Q: What does r2SCAN give for Mg on In's site next to Si on In's site in zinc-blende InP (space group F-43m) (charge 0, Cs symmetry, atom: the defect's Mg, with 4 P as neighbours) (remark: further local modes may be missing)?
A: The on-site force constant (stiffest axis, with all other atoms held) is 7.08 eV/Å², the on-site force constant (middle axis, with all other atoms held) is 6.43 eV/Å² and the on-site force constant (softest axis, with all other atoms held) is 5.63 eV/Å².

Q: What does r2SCAN give for the vacancy–beryllium complex (VAs–BeGa) in ZB GaAs (charge +2, C3v symmetry, atom: the defect's Be, with 3 As as neighbours)?
A: The on-site force constant (stiffest axis, with all other atoms held) is 9.87 eV/Å², the on-site force constant (middle axis, with all other atoms held) is 9.86 eV/Å² and the on-site force constant (softest axis, with all other atoms held) is 3.08 eV/Å².

Task: estimate the r2SCAN result for the hydrogen–gallium complex (H_i–Ga_Al) in θ-Al2O3 (charge -1, C1 symmetry, atom: the defect's H, with 2 Al as neighbours).
Answer: on-site force constant (stiffest axis, with all other atoms held) 15.6 eV/Å², on-site force constant (middle axis, with all other atoms held) 11.9 eV/Å², on-site force constant (softest axis, with all other atoms held) 5.38 eV/Å² and harmonic zero-point energy with H less that with D 91 meV

Q: What does r2SCAN give for the titanium–carbon complex (TiMo–CS) in 2H-MoS2 (space group P63/mmc, hexagonal) (2H polytype, at the measured lattice, charge 0, Cs symmetry, atom: the defect's C, with 2 Mo, 1 S and 1 Ti as neighbours)?
A: The on-site force constant (stiffest axis, with all other atoms held) is 17.7 eV/Å², the on-site force constant (middle axis, with all other atoms held) is 13.4 eV/Å² and the on-site force constant (softest axis, with all other atoms held) is 8.09 eV/Å².

Task: estimate the r2SCAN result for a phosphorus substitutional on selenium (PSe) in 2H-WSe2 (space group P63/mmc, hexagonal) (2H polytype, at the measured lattice, charge -1, C3v symmetry, atom: the defect's P, with 3 W as neighbours).
Answer: on-site force constant (stiffest axis, with all other atoms held) 15.4 eV/Å², on-site force constant (middle axis, with all other atoms held) 12.3 eV/Å² and on-site force constant (softest axis, with all other atoms held) 12.0 eV/Å²

Q: What does r2SCAN give for Al on La's site next to Y on La's site in hexagonal La2O3 (space group P-3m1) (charge 0, C1 but nearly Cs symmetry, atom: the defect's Al, with 4 O as neighbours)?
A: The on-site force constant (stiffest axis, with all other atoms held) is 27.1 eV/Å², the on-site force constant (middle axis, with all other atoms held) is 23.8 eV/Å² and the on-site force constant (softest axis, with all other atoms held) is 20.5 eV/Å².

Task: estimate the r2SCAN result for the zirconium–silicon complex (ZrHf–SiHf) in ferroelectric orthorhombic HfO2 (charge 0, C1 symmetry, atom: the defect's Si, with 5 O as neighbours).
Answer: on-site force constant (stiffest axis, with all other atoms held) 25.2 eV/Å², on-site force constant (middle axis, with all other atoms held) 21.8 eV/Å² and on-site force constant (softest axis, with all other atoms held) 15.8 eV/Å²

Q: What does r2SCAN give for C on Ge's site next to interstitial F in diamond-cubic Ge (space group Fd-3m) (at the measured lattice, charge +1, Cs symmetry, atom: the defect's F, with 2 Ge as neighbours)?
A: The on-site force constant (stiffest axis, with all other atoms held) is 16.4 eV/Å², the on-site force constant (middle axis, with all other atoms held) is 2.52 eV/Å² and the on-site force constant (softest axis, with all other atoms held) is 0.72 eV/Å².